Computed values

Q: What does transition-state theory on optB88-vdW//r2SCAN+rVV10 give for H2 adsorbed on methylated amorphous SiO2 (a model of SiOCH), with 2.8 Si-CH3 and 1.4 OH per nm², carrying the product of O-H* + Ru(dmpd)2 → O-Ru(dmpd)* + Hdmpd (1.45 nm² cell) (remark: not checked against measurements; one patch of a glass that a learned potential made; the precursor's own reaction is doubtful; the slab may have a lower form)?
A: The molecular desorption activation energy from the local Arrhenius slope at 250 °C is 0.40 eV, the log10 of the molecular desorption rate constant in s⁻¹ at 150 °C is 10.6, the log10 of the molecular desorption rate constant in s⁻¹ at 250 °C is 11.5, the log10 of the molecular desorption rate constant in s⁻¹ at 350 °C is 12.1 and the log10 of the molecular desorption rate constant in s⁻¹ at 450 °C is 12.5.

Task: estimate the rev-vdW-DF2//r2SCAN+rVV10 result for the reaction Ru(tmm)(CO)3 → C7H5O3Ru* + H* (by C-H scission; Ru(tmm)(CO)3 = tricarbonyl(trimethylenemethane)ruthenium) on bare Ta(110) (1.23 nm² cell) (remark: r2SCAN+rVV10 missed its lab check on barriers; the adsorbed molecule has a nearly broken bond).
Answer: activation barrier from the adsorbed state 0.57 eV